DFT results

indium gallium zinc oxide [R3m], $\mathrm{Ta_{i}}$ by r²SCAN (remark: the guest may have taken a host atom's site; this charge state isn't settled) => nearest-neighbor Ta-O distance (charge state +5) 1.94 Å
an isolated pair of neutral Cu and Kr atoms, lowest electronic state found, relative to the separate atoms by scalar-relativistic ωB97M-V (remark: not checked against measurements) => pair interaction energy at an interatomic distance of 1.2 Å 44.70 eV, pair interaction energy at an interatomic distance of 1.3 Å 28.88 eV, pair interaction energy at an interatomic distance of 1.4 Å 18.64 eV, pair interaction energy at an interatomic distance of 1.5 Å 11.99 eV, pair interaction energy at an interatomic distance of 1.6 Å 7.680 eV, pair interaction energy at an interatomic distance of 1.8 Å 3.130 eV